{"formula": "dissociation of adsorbed HI into adsorbed H and I on the Si-terminated (112) surface of tetragonal MoSi₂ at an initial oxygen coverage of 14.5 atoms/nm²", "case": "slab cell with a surface area of 1.24 nm²", "xc": "r²SCAN+rVV10//rev-vdW-DF2", "remark": "the same calculation in rev-vdW-DF2 missed its lab check on clean surfaces' barriers; the surface itself rearranges; the layer rearranges into a lower form than its reference; the layer has a lower arrangement that the search missed; may include a further rebuilding of the surface", "reverse activation barrier from the separately adsorbed products [eV]": 2.93}
{"formula": "polar o-HfO₂ co-doped with cation-site La (12.5%) and anion-site F (6.25%)", "case": "stress-free, Hf₂₈La₄O₆₀F₄ SQS supercell, one configuration", "xc": "r²SCAN", "remark": "not checked against measurements", "Hill-averaged bulk modulus [GPa]": 197, "modulus of rigidity (Hill average) [GPa]": 95}
{"formula": "(101) surface of α-cristobalite SiO₂ with a single-silanol density of 4.9 nm⁻²", "case": "C atom (in C4H12N2Si; bonded to 3 H and N; one of 4 alike) of the adsorbed product of the step O-SiH(NMe2)2* + H → O-Si(NMe2)2* + H2 (earlier: SiH(NMe2)3 binds at O-H and loses NMe2 as HNMe2), coverage 0.61 × 10¹⁴ cm⁻²", "xc": "HSE06 ΔSCF on r²SCAN+rVV10 geometries", "remark": "not checked against measurements; the product may have lower forms", "C 1s core-level shift relative to C bonded to 3 H and N in gas-phase SiH(NMe2)3 [eV]": 0.00}
{"formula": "bare (111) face of Cu₂O", "case": "Si atom (in C3H9Si; bonded to 3 C, and to O of the surface) of reacted SiMe3Cl (split into C3H9Si (on Cu and O) and Cl (on Cu)), coverage 0.81 × 10¹⁴ cm⁻²", "xc": "HSE06 ΔSCF on r²SCAN+rVV10 geometries", "remark": "its lab check passed, but had no case like this; another termination may be more stable; the surface is metastable, as it has a lower form; includes a rearrangement of the slab; other products may be lower", "Si 2p3/2 core-level binding energy (CLBE, from the surface's pre-adsorption vacuum level, aligned to one measured peak) [eV]": 106.34}
{"formula": "cubic SrTiO₃", "case": "Wᵢ center", "xc": "r²SCAN", "remark": "the spin is unsure; a lower state may be missing", "μ_W in the PAW sphere at defect charge state q = +3 [μ_B]": 0.79}
{"formula": "hydroxylated bixbyite In₂O₃(111) surface with 3.4 bridging OH groups per nm²", "case": "Ti atom (in C6H18N3Ti; bonded to 3 N, and to O of the surface) of the adsorbed product of the step O-H* + Ti(NMe2)4 → O-Ti(NMe2)3* + HNMe2, coverage 0.56 × 10¹⁴ cm⁻²", "xc": "r²SCAN ΔSCF on r²SCAN+rVV10 geometries", "remark": "not checked against measurements; the product may have lower forms; less sure for a transition metal in a compound", "core-level Ti 2p3/2 binding-energy shift (relative to Ti bonded to 4 N in gaseous Ti(NMe2)4) [eV]": -0.11, "initial-state part of the Ti 2p3/2 shift (relative to Ti bonded to 4 N in gaseous Ti(NMe2)4) [eV]": 0.61, "final-state (screening) part of the Ti 2p3/2 shift (relative to Ti bonded to 4 N in gaseous Ti(NMe2)4) [eV]": -0.72}
{"formula": "clean Si(111)-2×2 with adatoms", "case": "band of the symmetric C-H stretch of CH3 bonded to Si (one mode per cell) at the reacting site after the step SiH3CH3(g) → SiH2CH3* + H* (at an adatom and the nearest rest atom (bare Si and bare Si)), 1.5 nm² per periodic cell", "xc": "GGA-PBEsol", "remark": "not checked against measurements; the product may have lower forms", "out-of-plane IR intensity per cell [km/mol]": 0.9}
{"formula": "wurtzite AlN", "sg": "P63mc", "case": "Be on Al's site next to Sc on Al's site, charge +1, spin 1, about C1 symmetry, nucleus: Al with 4 N at 1.87 to 1.90 Å, 1.89 Å from the atom with the most spin", "xc": "DD-PBE0 on HSE06 geometries", "remark": "the isotropic part lacks core polarization", "²⁷Al isotropic hyperfine coupling constant [MHz]": -13.8, "axial part b of the aluminum-27 hyperfine interaction (A∥ = A_iso + 2b) [MHz]": 0.57}
{"formula": "SiH3CH3 adsorbed on Si-terminated IrSi(011) (axes b < a < c) precovered with 8.9 CH3 per nm²", "case": "1.57 nm² cell", "xc": "rev-vdW-DF2", "remark": "the layer rearranges into a lower form than its reference", "C-H bond length of the adsorbed species [angstrom]": 1.10, "C-Si bond length of the adsorbed species [angstrom]": 1.88, "longest Si–H bond in the adsorbed species [angstrom]": 1.50}
{"formula": "reaction TiI4* + Si* → TiI3* + SiI* on Si/Ti-terminated C54-TiSi2(131) (axes a < b < c)", "xc": "rev-vdW-DF2", "remark": "a lower path, on which other bonds change too, may exist", "breaking Ti-I bond distance at the TS [angstrom]": 5.41, "magnitude of the TS imaginary frequency with the slab atoms held fixed [cm⁻¹]": 21, "net QTAIM charge on the adsorbate in the transition state [e]": -0.82}
{"formula": "substitutional Pt on the Ni site in amorphous Ni₅₀Ta₅₀", "case": "unweighted average over sites", "xc": "RPBE on r²SCAN geometries", "remark": "the same calculation in r2SCAN missed its lab check; a learned potential made the glass; only 2 sites gave a value; sites were chosen for an easy hop of the host's atom", "Ea(vacancy hop) − Ea(Ni self-hop), from barrier difference minus vacancy binding [eV]": -0.02}
{"formula": "AlF3", "case": "recoiling F atom, α-AlF3 structure, bonded to 2 Al, 176-atom cell at 0 K, kicked about 3° off the line of one of its bonds, towards that neighbour, 3° from pointing at a bonded neighbour, 124° from the c axis, on a line that passes 0.1 Å from the Al atom 1.8 Å ahead, one trajectory after a recoil of 56.3 eV", "xc": "r²SCAN", "remark": "not checked against measurements", "stored energy E_stored of the displacement damage after structural relaxation [eV]": 5.54}
{"formula": "clean (110) facet of RuAl", "case": "ordered monolayer of the thiol C11H25NS (R-SH → RS* + ½ H2, R = 11-aminoundecyl), 3.19 molecules per square nanometre, with 2 in the computational cell", "xc": "rev-vdW-DF2", "remark": "r2SCAN+rVV10's magnetism here may be an artefact", "number of tail bonds in the gauche conformation [per cell]": 0, "number of adsorbate–surface bonds averaged over the molecules [per molecule]": 2, "mean S_ads–Ru_surf bond length [angstrom]": 2.34}
{"formula": "gas-phase dissociative electron attachment e⁻ + SiF2(OtBu) → SiF2⁻ + OtBu", "xc": "CCSD(T)//ωB97X-D3(BJ)", "remark": "not checked against measurements", "thermochemical onset at 0 K [eV]": 2.73}
{"formula": "gaseous SH", "case": "name: sulfanyl radical", "xc": "binary-encounter-Bethe (BEB) theory on G0W0 levels//ωB97X-D3(BJ)", "remark": "not checked against measurements", "total ionization cross section at an incident electron energy of 12 eV [Å²]": 0.224, "total ionization cross section at an incident electron energy of 15 eV [Å²]": 0.851, "total ionization cross section at an incident electron energy of 20 eV [Å²]": 1.94, "total ionization cross section at an incident electron energy of 30 eV [Å²]": 3.30, "total ionization cross section at an incident electron energy of 50 eV [Å²]": 4.20, "total ionization cross section at an incident electron energy of 70 eV [Å²]": 4.24}
{"formula": "amorphous HfO₂ with 6.7 OH/nm²", "case": "band of the skeletal bend at Hf bonded to six O (mixed with the skeletal bend at Hf bonded to Cl and six O; antisymmetric Hf-O stretch of OH bonded to two Hf; one mode per cell) at the reacting site after the step O-H* + O-HfCl3* → (O)2HfCl2* + HCl (earlier: HfCl4 binds at O-H and loses Cl as HCl), 1.2 nm² per periodic cell", "xc": "rev-vdW-DF2", "remark": "not checked against measurements; one small patch, and a learned potential made the glass; the product may have lower forms; less sure, as it couples to atoms that were held", "out-of-plane IR intensity per cell [km/mol]": 1.9}
{"formula": "periclase (MgO)", "case": "vanadium-for-Mg substitution, charge +2, spin 1/2, about D4h symmetry, nucleus: Mg with 6 O at 2.06 to 2.13 Å, 3.01 Å from the atom with the most spin, mean of 4 alike", "xc": "PBEsol on HSE06 geometries", "²⁵Mg quadrupolar coupling constant CQ [MHz]": -1.44, "net spin within the atom's Voronoi cell [electrons]": 0.003}
{"formula": "monoclinic ZrO2", "sg": "P21/c", "case": "Mo on Zr's site, charge 0, spin 1, about C1 symmetry, nucleus: O with 1 Mo at 2.02 Å and 2 Zr at 2.07 to 2.17 Å, 2.02 Å from the atom with the most spin", "xc": "r²SCAN on HSE06 geometries", "¹⁷O quadrupole coupling constant [MHz]": -2.11, "net spin within the atom's Voronoi cell [electrons]": 0.050}
{"formula": "Al(C₂H₅)₂Cl(ads) → Al(C₂H₅)₂(ads) + Cl(ads) on Al/Cu-terminated η2-CuAl(001) in the b < c < a axis setting", "xc": "RPBE//rev-vdW-DF2", "activation energy (Ea) relative to the adsorbed reactant state [eV]": 0.53, "ETS relative to the gas-phase reactant [eV]": -0.18}
{"formula": "α-Al2O3", "sg": "R-3c", "case": "Ru on Al's site, charge +2, spin 3/2, about C3 symmetry, nucleus: Al with 6 O at 1.80 to 2.06 Å, 2.88 Å from the atom with the most spin, mean of 3 alike", "xc": "r²SCAN on HSE06 geometries", "remark": "the isotropic part lacks core polarization", "²⁷Al isotropic hyperfine coupling constant [MHz]": 4.73, "axial part b of the aluminum-27 hyperfine interaction (A∥ = A_iso + 2b) [MHz]": 0.97}
{"formula": "TaCl5 adsorbed on bare Si0.5Ge0.5(100), with buckled dimers (p(2×2))", "case": "coverage 0.82 per nm², intact", "xc": "r²SCAN+rVV10", "remark": "partly dissociated, with a bond stretched by over 18%; one random arrangement of the alloy", "net Bader charge of the adsorbate [e]": -0.53, "VL shift upon adsorption [eV]": 0.06}
{"formula": "gaseous Nb(OMe)", "case": "name: methoxoniobium", "xc": "binary-encounter-Bethe (BEB) theory on G0W0 levels//ωB97X-D3(BJ)", "remark": "not checked against measurements", "total ionization cross section at an incident electron energy of 8 eV [Å²]": 0.666, "total ionization cross section at an incident electron energy of 10 eV [Å²]": 1.87, "total ionization cross section at an incident electron energy of 12 eV [Å²]": 3.06, "total ionization cross section at an incident electron energy of 15 eV [Å²]": 4.67, "total ionization cross section at an incident electron energy of 20 eV [Å²]": 7.11, "total ionization cross section at an incident electron energy of 30 eV [Å²]": 9.98}
{"formula": "(0001) face of SiC (4H polytype) in which every outermost silicon atom carries one hydrogen atom", "case": "F atom (bonded to Si of the surface; one of 2 alike) of reacted ClF3 (split into ClF (with no bond to the surface) and 2 × F (on Si)), coverage 1.02 × 10¹⁴ cm⁻²", "xc": "HSE06 ΔSCF on r²SCAN+rVV10 geometries", "remark": "other products may be lower", "F 1s core-level binding energy (CLBE, from the surface's pre-adsorption vacuum level, aligned to one measured peak) [eV]": 690.69}
{"formula": "HBr adsorbed on a bare TaC(100) slab", "case": "coverage 0.78 per nm², reacted: split into Br (on Ta) and H (on Ta), 1 Br-H bond opened", "xc": "RPBE", "shortest adsorbate–surface Br–Ta distance [angstrom]": 2.61}